Computed values

We ran r2SCAN meta-GGA on orthorhombic Nd3OsO7 (space group Cmcm, #63) and found that its bulk elastic modulus is 140 GPa.